AlNi4Hf2Mg (space group P312)
functional: r2SCAN
computed energy band gap: 0.0 eV

Co4Pd4Si3Ge (space group I4mm), at the lattice parameters of Pd4Pt4Si3Ge
functional: HISS
computed energy band gap: 0.0 eV

Sc2Ca3O7 (space group I4/mmm), at the lattice parameters of Ba3Sc2O7
functional: PBEsol
computed energy band gap: 0.0 eV

NbHf2Se3Te3 (space group P3m1), (0001) plane strained biaxially by -2%
functional: HSE06
computed energy band gap: 0.0 eV

Zn3HgSe4 (space group I-42m)
functional: DD-r2SCANH
computed energy band gap: 1.7 eV

Pt5CrP (space group P4/mmm)
functional: r2SCAN
computed energy band gap: 0.0 eV

Pt2TiS2Se4 (space group P3m1)
functional: HSE06+D3(BJ)
computed energy band gap: 0.0 eV

Ga7InTe3Se5 (space group P3m1), (0001) plane strained biaxially by -3%
functional: HSE06+D3
computed energy band gap: 0.7 eV

TaW4 (space group I4/m)
functional: HISS
computed energy band gap: 0.0 eV

UGe2 (space group Cmmm)
functional: HSE06
computed energy band gap: 0.0 eV
experiment: band gap = 0 eV (orthorhombic, a metal, no gap)

Al2NiCo (space group P4/mmm)
functional: HSE12
computed energy band gap: 0.0 eV

Zn3Ni7 (space group C2/m), FM state
functional: HSE06
computed energy band gap: 0.0 eV

AlAuZr2 (space group I4/mmm)
functional: LDA
computed energy band gap: 0.0 eV

Pb4Zn4Se7Te (space group P3m1)
functional: MS-PBEl
computed energy band gap: 0.1 eV

NiNbGe (space group Pnma)
functional: TM
computed energy band gap: 0.0 eV

MgLa3Ru (space group Pm-3m), +1% biaxial strain in the (001) plane, other dimensions held
functional: r2SCAN
computed energy band gap: 0.0 eV

Ga6P2AsSb3 (space group P3m1), +2% (0001) biaxial strain, out-of-plane dimension fixed
functional: PBEsol
computed energy band gap: 0.0 eV

In3Mn2Y3 (space group P-62m)
functional: HSE06
computed energy band gap: 0.0 eV

Pd7Fe (space group Fm-3m), (110) plane strained biaxially by +2.25%
functional: r2SCAN
computed energy band gap: 0.0 eV

Cu6Co3TiZr2 (space group Cmmm)
functional: MS-PBEl
computed energy band gap: 0.0 eV

TaTi3C3 (space group Cmcm), (010) plane strained biaxially by -0.8%
functional: r2SCAN+SOC
computed energy band gap: 0.0 eV

Zn4S2SeTe (space group I-42m)
functional: LDA
computed energy band gap: 1.1 eV

NiC2N2SeS (space group Cm), up-up-down magnetic order
functional: GW (G0W0 from r2SCAN)
computed energy band gap: 2.8 eV

SnTi2Pb3O9 (space group Cm), -4.5% uniaxial strain parallel to [001]
functional: PBEsol
computed energy band gap: 2.2 eV

Cs6OSe2 (space group P-3m1), at a pressure of 1.5 GPa
functional: r2SCAN+D3(BJ)
computed energy band gap: 2.5 eV

C8H16N2O8S2 (space group P-1), at a pressure of 1.5 GPa
functional: DD-r2SCANH
computed energy band gap: 6.5 eV

La2YO2 (space group I4/mmm)
functional: HSE06
computed energy band gap: 0.0 eV

PbZrO3 (space group P21/m)
functional: HSE06
computed energy band gap: 3.9 eV

Ta2ZrC3 (space group I4/mmm), -2.4% uniaxial strain parallel to [100]
functional: r2SCAN
computed energy band gap: 0.0 eV

W2Rh2CoAl5 (space group P1), P1 order
functional: HSE06
computed energy band gap: 0.0 eV

gallium vanadate (space group P2/c), at the lattice parameters of GaTaO4
functional: WC
computed energy band gap: 1.4 eV

CrAg2O2 (space group P-3m1), up-up-down magnetic order
functional: HSE06
computed energy band gap: 0.0 eV